DFT results

| Crystal | Space group | System | Theory | Remark | Result |
|---|---|---|---|---|---|
| the 180° domain wall on (010) in polar orthorhombic (Pca21) Hf0.806Ti0.194O2 | - | with the tetragonal pattern kept and the polar layers in register, one random arrangement of 216 sites | LDA on r2SCAN+rVV10 geometries | not checked against measurements | γ_DW 284 mJ/m² |
| diamond-structure Ge (Fd-3m) in which Be replaces 0.781% of the atoms (N_Be = 3.4×10²⁰ cm⁻³) | - | periodic arrangement of neutral dopant atoms, undoped bulk r2SCAN cell dimensions, without spin-orbit coupling, E_CBM evaluated at L | TASK on r2SCAN geometries | the same calculation in HSE06 missed its lab check | blue shift of the absorption edge 0.627 eV; hole effective mass from the plasma frequency 0.270 m_e; unscreened plasma energy ħω_p 1.87 eV |
| ordered In₀.₂₅Al₀.₇₅P | P4̄3m, cubic | Ni incorporated on the In sublattice (Ni_In), alloy with ordered site occupancies, growth conditions best suited to forming the defect, μ_Ni − μ_Ni(elemental) = -0.66 eV, μ_In − μ_In(elemental) = -0.45 eV | r2SCAN with HSE06 band edges | an unsure finite-size correction; not checked against measurements | E_f(q = -3, E_F = E_VBM) 8.06 eV |
| monoclinic Ga₂O₃ | - | Fe incorporated on the Ga sublattice (Fe_Ga), charge -1, spin 2, on the Ga site with 6 O at a mean 2.00 Å, about Cs symmetry, nucleus: Fe with 6 O at 2.01 to 2.22 Å, part of the defect and with the most spin | HSE | transition-metal guests' couplings missed their lab check; the orbital term is left out, and may be large | principal component of the ⁵⁷Fe hyperfine tensor (smallest in absolute value) -10.2 MHz; ⁵⁷Fe principal HFCC (middle of the three by magnitude) -24.9 MHz; principal ⁵⁷Fe hyperfine coupling constant of largest magnitude -29.8 MHz; core contribution to A_iso(⁵⁷Fe) -31.3 MHz |
| Si-terminated tetragonal MoSi₂(112) with 4.0 N(CH₃)₂ per nm² preadsorbed plus adsorbed atomic I | - | surface cell area 1.24 nm² | rev-vdW-DF2 | this method missed its lab check on clean surfaces | adsorption energy ΔE_ads (exothermic negative) -2.44 eV; change in adsorbate binding energy from the clean surface (positive = weakened, negative = strengthened) 0.28 eV |
| step in which adsorbed H₂O and adsorbed Cl react to give adsorbed HCl and adsorbed OH on Rh(100) | - | - | harmonic transition-state theory on optB88-vdW//rev-vdW-DF2 | the same calculation in rev-vdW-DF2 missed its lab check on barriers; only an estimate, as no saddle converged; a reactant or product has no intact minimum | log10 of the forward reaction rate per site in s⁻¹ at unit coverages and 200 °C -3.4; log10 of the forward reaction rate per site in s⁻¹ at unit coverages and 300 °C -0.5; log10 of the forward reaction rate per site in s⁻¹ at unit coverages and 400 °C 1.5 |
| lone Sn ad-atom on W(100) | - | - | r2SCAN+rVV10 | the slab's magnetism may be an artefact | adatom–W bond length (shortest) at the most stable site 2.82 angstrom; Δz from the clean surface's topmost atom, at the most stable binding site 1.59 angstrom; Bader charge in the ground-state adsorption site -0.37 e; size of the adatom's Hirshfeld spin moment at its lowest-energy binding site 0.00 μ_B |
| tetragonal MgF₂ | - | Er incorporated on the Mg sublattice (Er_Mg) | HSE | a lower state may be missing; a charge may not be stable; a further charge may be stable; this method missed its lab check | minimum stable charge q_min -1 e |